DFT-PBEsol gives Y4Sc [I4/m] a DOS near E_F (about ±0.2 eV) of 1.552 states/eV per atom, a G_Hill of 24.00 GPa, an E_VRH of 60.84 GPa, an elastic modulus C11 of 69.15 GPa, an elastic modulus C12 of 27.48 GPa and an elastic modulus C13 of 34.14 GPa.

TASK gives ordered Ta0.5Nb0.5SSe [P3m1] a DOS near E_F (about ±0.2 eV) of 0.807 states/eV per atom.

DFT-HSE06 predicts that TiTaMnNi [F-43m] (-1% biaxial strain in the (001) plane) has a DOS near E_F (about ±0.2 eV) of 0.832 states/eV per atom, a mean magnitude of the group velocity on the Fermi surface of 3.373 10⁵ m/s, a strain energy of 1.115 meV per atom and a mean biaxial stress (tension positive) of -1.643 GPa.

WC gives InGa2Sn [Fm-3m] (remark: doubtful) a DOS near E_F (about ±0.2 eV) of 0.381 states/eV per atom.

TASK gives W2Ta [Cmcm] a DOS near E_F (about ±0.2 eV) of 0.395 states/eV per atom.

DFT-PBEsol predicts that Au6LiAg [Cmmm] has a DOS near E_F (about ±0.2 eV) of 0.269 states/eV per atom.

DFT-r2SCAN predicts that TiNb2Ta2N5 [P3m1] has a DOS near E_F (about ±0.2 eV) of 0.273 states/eV per atom.

DFT-HSE06 gives Ta3Mo4 [R3m] a DOS near E_F (about ±0.2 eV) of 0.426 states/eV per atom.

DFT (LDA) gives BaPt2As2 [I4/mmm] a DOS near E_F (about ±0.2 eV) of 0.474 states/eV per atom.

DFT (LDA) predicts that ZnY3N [Pm-3m] (on the lattice of MgY3N) has a DOS near E_F (about ±0.2 eV) of 0.903 states/eV per atom.

BEEF-vdW predicts that RuW3CN3 [P-6m2] has a DOS near E_F (about ±0.2 eV) of 0.577 states/eV per atom.

OFR2 gives Sc2GeSe [R-3m] (+2.25% shear strain between [0001] and [1-100]) a DOS near E_F (about ±0.2 eV) of 0.183 states/eV per atom, a mean magnitude of the group velocity on the Fermi surface of 5.421 10⁵ m/s, a strain energy of 2.061 meV per atom and a shearing stress of 1.526 GPa.

DFT (LDA) predicts that NbB2 [R-3m] has a DOS near E_F (about ±0.2 eV) of 0.548 states/eV per atom and a mean magnitude of the group velocity on the Fermi surface of 4.629 10⁵ m/s.

DFT-r2SCAN predicts that Au2AgNiIn2 [C2] (+2% biaxial strain in the (010) plane) has a DOS near E_F (about ±0.2 eV) of 0.407 states/eV per atom, a strain energy of 4.410 meV per atom and a mean biaxial stress (tension positive) of 1.749 GPa.

PBEsol+SOC predicts that TiCu2Al [Fm-3m] has a DOS near E_F (about ±0.2 eV) of 0.425 states/eV per atom and a mean magnitude of the group velocity on the Fermi surface of 4.933 10⁵ m/s.

DFT (LDA) predicts that L12 Ni3Sn [Pm-3m] (+1.6% uniaxial strain along [001]) has a DOS near E_F (about ±0.2 eV) of 0.660 states/eV per atom, a mean magnitude of the group velocity on the Fermi surface of 1.605 10⁵ m/s, a strain energy of 1.700 meV per atom and an axial stress under uniaxial loading (tensile positive) of 2.993 GPa.

r²SCAN+SOC gives Ta2VMoC4 [R3m] a DOS near E_F (about ±0.2 eV) of 0.400 states/eV per atom.

DFT-r2SCAN gives ZrCuGeSi [P4/nmm] a DOS near E_F (about ±0.2 eV) of 0.387 states/eV per atom.

MVS predicts that Pt3Zn5 [Cmmm] has a DOS near E_F (about ±0.2 eV) of 0.239 states/eV per atom.

DFT-HSE06 predicts that WNi2Ag [P4/mmm] has a DOS near E_F (about ±0.2 eV) of 0.389 states/eV per atom and a mean magnitude of the group velocity on the Fermi surface of 6.259 10⁵ m/s.

DFT (LDA) predicts that ordered MnS0.25Te0.75 [R3m] (on the lattice of Zn4STe3) has a DOS near E_F (about ±0.2 eV) of 0.838 states/eV per atom, a spin polarisation near the Fermi level of -40.50 % and a max. atomic spin moment m_s of 4.332 Bohr magnetons.

DFT-HSE06 gives LaRhCo2 [R-3m] a DOS near E_F (about ±0.2 eV) of 0.385 states/eV per atom, a spin polarisation near the Fermi level of -2.05 % and a max. atomic spin moment m_s of 2.081 Bohr magnetons.

DFT-HSE06 predicts that CaZn3Ga [I4mm] has a DOS near E_F (about ±0.2 eV) of 0.322 states/eV per atom.

DFT (LDA) gives NiIn2 [I4/mcm] (on the lattice of IrIn2) a DOS near E_F (about ±0.2 eV) of 0.478 states/eV per atom.